Computed values

According to r²SCAN+rVV10, the reaction Al-O + NH3 → Al-NH2 + H-O of one molecule with one Al-O bond in LaAlO₃ in the amorphous state (at one 1.81 Å bond picked as typical, with the attacked Al bonded to 4 O, and the leaving O to 2 Al and 2 La at angles of 94°, 97° and 158° to the bond, at the transition state) (remark: a learned potential made the glass; other bonds change too; the attacked bond doesn't fully break) has a Bader atomic charge Q of the attacked aluminum centre of 2.47 e, a net Bader charge on the departing O of -1.51 e, a partial charge (Bader) on the molecule's N of -1.50 e and a partial charge (Bader) on the transferred H of 0.62 e.
According to rev-vdW-DF2, 3-layer InSe with stacking sequence AbbA-BccB-AbbA (stacking sequence read from the bottom up, capital letters denote anions) (remark: not checked against measurements; sensitive to the choice of valence shells) has an interlayer binding energy per unit area per interface of 15.88 meV Å⁻².
At the r2SCAN level, an O atom (bonded to 1 In and 2 Ga; 3.98 Å from the defect) at interstitial H (charge -1; as H on metal; nearest metals In at 1.8 Å, In at 3.0 Å, Ga at 3.1 Å, Ga at 3.2 Å and Ga at 3.2 Å) in amorphous In-Ga-Zn oxide (In:Ga:Zn = 1:4:1) (remark: such values missed their lab check; a learned potential made the glass; usually not the lowest form at this charge; includes a lasting rearrangement of the glass) shows a ¹⁷O quadrupole coupling constant (C_Q) of 6.68 MHz and an EFG tensor asymmetry of 0.13.
According to TASK on r²SCAN geometries, ZnTe:Br (F-43m, N_Br = 2.8×10²⁰ cm⁻³, 1.56% of Te sites) (periodically arranged neutral impurities, cell dimensions from r2SCAN+rVV10 for the undoped crystal, no spin-orbit interaction) (remark: not checked against measurements) has a ΔE of the lowest split CBM level (doped minus undoped) of -0.167 eV, an unfolded spectral weight of the lowest component of the split conduction band minimum of 66 %, a shift with doping of the next-to-lowest level of the split conduction band minimum (CBM) of 0.119 eV and a CB-edge spectral weight in the 2nd-lowest split level of 30 %.
According to DD-RSH-CAM, Li on Hf's site in HfO2 (space group Pca21) has a distance between Li and its nearest neighbor O in the +3 charge state of 1.96 Å.
At the rev-vdW-DF2 level, the reaction AlH2(hfac)* → AlH(hfac)* + H* on Cu(111) (hfac: hexafluoroacetylacetonate) (remark: this method missed its lab check; a bond is so stretched that an adsorbate may be little more than its pieces; the saddle is mainly another motion than the bond's breaking) shows an activation barrier relative to the adsorbed reactant of 0.02 eV.
According to r²SCAN+rVV10, the band of the N-H stretch of hydrogen-bonded NH2 bonded to Si (the higher in wavenumber of 2 such; one mode per cell) at the reacting site before the step N-Hf(NH2)(NMe2)2* + NH3 → N-Hf(NH2)2(NMe2)* + HNMe2 (earlier: Hf(NMe2)4 binds at N-H and loses NMe2 as HNMe2, then NH3 replaces the grafted group's NMe2 with NH2, releasing HNMe2) on β-Si3N4(0001) with 6.0 NH2 and 6.0 NH per nm² (1.5 nm² cell) has an avg. bond length (stretching bonds) of 1.011 Å, an interatomic force constant along the bond axis, from the Cartesian Hessian of 41.5 eV/Å² and a dHB(H···N) of 2.16 Å.
According to RPBE, the Si monovacancy on the Si termination of ThSi₂-type LaSi₂(101) (surface atoms displaced to the lowest-energy structure found in the as-cut cell) (remark: the same calculation in r2SCAN missed its lab check on pure metals' adatoms; this form of the face wouldn't be stable in equilibrium) has a migration energy along [010] of 0.67 eV.
According to r2SCAN, monoclinic (P21/c) ZrO2 with Sc on 12.5% of the cation sites and Mo on 6.25% of the cation sites (stress-free, one quasi-random Zr26Sc4Mo2O64 cell) (remark: not checked against measurements) has a shortest cell edge in the pseudocubic setting of 5.129 Å, a length of the middle pseudocubic axis of 5.204 Å and a longest pseudocubic lattice parameter of 5.309 Å.
At the r²SCAN molecular dynamics level, the recoil ejection of GeF from the surface of clean Ge(100)-p(2×2) buckled-dimer surface after addition of 3.1 F atoms per nm² (individual trajectory after a 5.666 eV surface-normal kick toward the vacuum on GeF as a whole, linked to the slab by 3 Ge–Ge bonds, its Ge located 1.67 Å below the uppermost atom, 1.28 nm² cell at 0 K) shows an outward z-displacement of GeF at time 15.83 fs of 0.53 Å, an outward z-displacement of GeF at time 33.5 fs of 1.05 Å, an outward z-displacement of GeF at time 53.11 fs of 1.53 Å, an outward z-displacement of GeF at time 76 fs of 2.01 Å, an outward z-displacement of GeF at time 105.42 fs of 2.55 Å and an outward z-displacement of GeF at time 134.84 fs of 3.01 Å.
According to LC-ωPBE-D3(BJ)/SMD//B3LYP-D4, the aqueous cleavage of the Si-C bond of Si(OH)3-CH2SiH3 (a cluster model of SiC or SiCO) by HF with H3O⁺ (3 additional explicit solvent waters, etchant standard state 1 mol/L, etchant pieces together from the start, dissociative) (remark: this method missed its lab check) has a Gibbs free energy of association of the separated reactants into the reactant complex at 25 °C of 20.2 kJ mol⁻¹.
At the r²SCAN+rVV10 level, the reaction Zr(THF)2* + 4 F* → ZrF4(THF)2(g) at the added Zr atom (originally bonded to 6 F) on β-ZrF₄(100) slab with one ZrF₄ unit added (periodic surface cell, 1.54 nm² in area) (remark: not checked against measurements; a state may be metastable) shows an energy required for desorption of the etch product of 3.10 eV.
According to HSE06 ΔSCF on r²SCAN+rVV10 geometries, a Ta atom (bonded to 4 N, and to O of the surface) of intact adsorbed Ta(NtBu)(NEt2)3 on clean α-Al₂O₃(0001) slab (coverage 0.73 × 10¹⁴ cm⁻²) (remark: its lab check passed, but had no case like this; partly dissociated, with a bond stretched by over 18%; its calibration, in a metal, may not carry over; less sure for a transition metal in a compound) has a Ta 4f7/2 binding energy (referenced to the vacuum level of the adsorbate-free surface, calibrated to one measured line) of 29.96 eV.
At the r2SCAN level, an In atom (bonded to 6 O at 2.07 to 2.34 Å) in amorphous In-Zn oxide (In:Zn = 2:1) (defect-free, quenched sample 6) (remark: such values missed their lab check, which had only other elements; a learned potential made the glass) shows a ¹¹⁵In nuclear quadrupole coupling constant (C_Q) of -243 MHz and an EFG tensor asymmetry of 0.77.
At the ωB97M-V/SMD//B3LYP-D4 level, the first transition state (TS1) for HF₂⁻ attack on Si(OH)₃-Ge(SiH₃)₃ (a cluster representing SiGe) leading to Si–Ge bond rupture in water (3 further explicit waters, etchant at 1 mol/L, associative path; at this point: Si-F forms and H transfer) shows a Si(central)–Ge(leaving) Wiberg index of 0.83, a q_IAO(central Si) of 1.60 e, an IAO-derived partial atomic charge on the Ge being displaced of -0.36 e and a Wiberg index for the partially formed Si-F bond of 0.21.
According to r²SCAN+rVV10, non-polar orthorhombic (Pbcn) HfO2 with Al on 12.5% of the cation sites, Si on 6.25% of the cation sites and compensating vacancies on 3.12% of the O sites (stress-free, one quasi-random Hf26Al4Si2O62 cell) has a volume per cation of 34.05 Å³.